Simulation summary

We ran mBEEF on the (110) Au1 Ta3 surface (No. 123) (slab thickness = 7.1 Å) and found that its density of states within about 0.2 eV of the Fermi level is 0.945 states/eV per atom.
We ran rVV10 on Ca1 Cl4 S2 Sr3 (No. 6) (remark: doubtful) and found that its mean electron mass is 0.71 m_e.
When Ga1 Te1 Y2 (No. 166) is calculated with HSE06 hybrid DFT, the density of states within about 0.2 eV of the Fermi level is 0.305 states/eV per atom and the mean Fermi velocity is 6.808 10⁵ m/s.
We ran HISS+SOC on Nb1 Ni1 (No. 123) and found that its density of states within about 0.2 eV of the Fermi level is 0.694 states/eV per atom and its mean Fermi velocity is 5.869 10⁵ m/s.
We ran r2SCAN meta-GGA on a neutral silicon interstitial (Si_i) in Ca2 Pd1 Pt3 Si4 (No. 21) (30-atom supercell) and found that its largest shift of a host atom is 2.019 Å.
We ran r2SCAN meta-GGA on a neutral vacancy on the zirconium sublattice (V_Zr) in C1 N1 Nb1 Zr1 (No. 156) (36-atom supercell) and found that its density of states within about 0.4 eV of the Fermi level is 0.289 states/eV per atom.
When Cl6 K2 Na1 Y1 (No. 148) is calculated with DFT (PBEsol) (remark: doubtful), the hole mass (harmonic mean over directions) is 1.254 m_e, the Poisson's ratio (Hill average) is 0.368, the longitudinal speed of sound in a polycrystal is 3.306 km/s, the transverse speed of sound in a polycrystal is 1.510 km/s and the elastic Debye temperature is 165.8 K.
We ran HSE06 hybrid DFT on a neutral vacancy on the zinc sublattice (V_Zn) in Ru1 Ti2 Zn1 (No. 123) (32-atom supercell) and found that its density of states within about 0.4 eV of the Fermi level is 0.412 states/eV per atom.
We ran N12 on the (110) Br5 In1 Na4 surface (No. 87) (slab thickness = 13.5 Å) and found that its electron affinity is 1.6 eV.
When hafnium-site tin (Sn_Hf) in hafnium diboride (HfB2) (No. 164) (on 1 of 18 sublattice sites) is calculated with r2SCAN meta-GGA, the density of states within about 0.4 eV of the Fermi level is 0.109 states/eV per atom.
We ran DFT (PBEsol) on Al1 As6 Ga5 In2 Sb2 (No. 156) (mid pair) and found that its interaction energy of the pair (negative for attraction) is -0.152 eV.
We ran MACE-MPA-0 (machine-learned potential) on Ag1 Cu3 Mo2 Pd10 (No. 38) and found that its transverse speed of sound in a polycrystal is 2.496 km/s and its elastic Debye temperature is 338.3 K.
We ran HSE06 hybrid DFT on the (11-20) La2 Pd1 Pt1 surface (No. 166) (slab thickness = 6.3 Å) and found that its theoretical band gap is 0.0 eV.
We ran EV93 on the neutral helium interstitial (He_i) in As1 Cu1 Ga1 Pd4 (No. 123) (28-atom supercell) and found that its density of states within about 0.4 eV of the Fermi level is 0.402 states/eV per atom.
When Mg1 Pd1 Pt1 Zr1 (No. 216) is calculated with r2SCAN meta-GGA, the lattice constant a is 6.511 Å, the density is 10.04 g/cm³, the mean distance to the nearest neighbour is 2.819 Å and the shortest distance between two atoms is 2.819 Å.
We ran r²SCAN+D3(BJ) on TiBr2I (Ama2) and found that its lattice constant a is 6.060 Å, its lattice constant b is 6.676 Å, its lattice constant c is 12.20 Å, its density is 4.502 g/cm³, its mean distance to the nearest neighbour is 2.614 Å and its mean distance from I to its 2 nearest neighbours is 2.766 Å.
When the (110) Cu1 Se3 Tl1 Zr1 surface (No. 63) (slab thickness = 7.4 Å) is calculated with DFT (PBEsol), the ionization energy is 5.2 eV.
We ran r2SCAN meta-GGA on the (111) Mg6 N1 Si2 surface (No. 225) (slab thickness = 4.9 Å) and found that its mean distance to the nearest neighbour is 2.290 Å, its distance between the film's outermost nuclei is 2.464 Å and its shortest distance between two atoms is 2.107 Å.
When a neutral platinum-on-nickel antisite defect (Pt_Ni) (site 3 of 4) in Co1 Fe6 Ni4 Pt1 (No. 8) (36-atom supercell) is calculated with WC, the density of states within about 0.4 eV of the Fermi level is 0.863 states/eV per atom, the spin polarisation near the Fermi level is -45.60 %, the net spin moment of the cell is 61.96 μB and the largest spin moment on one atom is 2.780 μB.
When the (11-20) F3 Hg1 Na1 surface (No. 161) (slab thickness = 8.8 Å) is calculated with DFT-LDA, the ionization energy is 7.4 eV.
When oxygen-site arsenic (As_O) in Al1 N1 O1 Zn1 (No. 26) (on 1 of 8 sublattice sites) is calculated with DFT (PBEsol), the net spin moment of the cell is 0.925 μB and the largest spin moment on one atom is 0.256 μB.
When the (101) Al3 Nb1 Pd2 surface (No. 123) (slab thickness = 8.5 Å) is calculated with r²SCAN+SOC, the work function is 4.4 eV.
We ran DFT (PBEsol) on Ir3 Zn1 (No. 187) and found that its lowest optical phonon at the zone centre (negative if imaginary) is 73.23 cm⁻¹.
We ran SevenNet-l3i5+D3(BJ) (machine-learned potential) on indium-site aluminum (Al_In) (site 6 of 6) in As7 Ga1 In6 (No. 8) (on 1 of 18 sublattice sites) and found that its substitution energy is -0.6 eV.